Rb2InBiBrCl5 in P1, No. 1
functional: PET-MAD-S 1.6 (machine-learned potential)
Hill-averaged shear modulus G_H: 5.32 GPa
modulus of elasticity (Hill average): 14.21 GPa
maximum zone-centre phonon frequency ω_max of the modelled cell: 239.5 cm^-1
mixing energy relative to Rb2InBiCl6 and Rb2InBiBr6 in the R3 structure: -1.009 meV/atom
ν_H: 0.335
longitudinal wave speed c_L in a polycrystal: 2.472 km s⁻¹